| Formula | Symmetry | System | Method | Result |
|---|---|---|---|---|
| ZrN | No. 225 | uniaxial tension along [111] superimposed on a constant hydrostatic pressure of 4 GPa, other stress components relaxed, stress and strain relative to the hydrostatic state | r²SCAN | lowest vibrational frequency of a small supercell strained 15% in tension (rigid translations removed, imaginary shown as negative) 2.72 THz; lowest vibrational frequency of a small supercell strained 20% in tension (rigid translations removed, imaginary shown as negative) 0.90 THz |
| Zr | No. 194 | shear plane (0001), shear direction [1-100], remaining stresses zero | r²SCAN | frequency of the softest non-translational phonon mode in a small supercell under 15.8% shear strain (negative values denote imaginary modes) 1.19 THz |